bare monoclinic HfO2(-111), ordered monolayer of the alcohol C10H5F17O (R-OH → RO* + H*, R = 1H,1H,2H,2H-perfluorodecyl, H* on a surface anion), 2.29 molecules per nm², 1 per cell / rev-vdW-DF2 (remark: this kind of calculation missed its lab check; such tilts were far too large) / tilt of the tails from the surface normal 54 degrees
(110) face of bare molybdenum, ordered monolayer of the phosphonic acid C18H39O3P (R-PO(OH)2 → RPO3H* + ½ H2, R = octadecyl), molecules packed at 3.58 per nm², 1 to a cell / rev-vdW-DF2 (remark: this kind of calculation missed its lab check; such tilts were far too large) / tilt of the tails from the surface normal 50 degrees
(111) face of bare silver, ordered monolayer of the thiol C6H6S (R-SH → RS* + ½ H2, R = phenyl), molecules packed at 3.47 per nm², 1 to a cell / rev-vdW-DF2 (remark: this kind of calculation missed its lab check; without the metal adatoms that real thiolates bind; such tilts were far too large) / tilt of the tails from the surface normal 45 degrees
(0001) face of bare ruthenium, ordered monolayer of the amine C6H7N (R-NH2 → RNH2*, R = phenyl), molecules packed at 3.17 per nm², 1 to a cell / rev-vdW-DF2 (remark: this kind of calculation missed its lab check; such tilts were far too large) / tilt of the tails from the surface normal 46 degrees
bare Co(0001), ordered monolayer of the phosphonic acid C11H25O4P (R-PO(OH)2 → RPO3H* + ½ H2, R = 11-hydroxyundecyl), 4.76 molecules per nm², 1 per cell / rev-vdW-DF2 (remark: this kind of calculation missed its lab check; such tilts were far too large) / tilt of the tails from the surface normal 22 degrees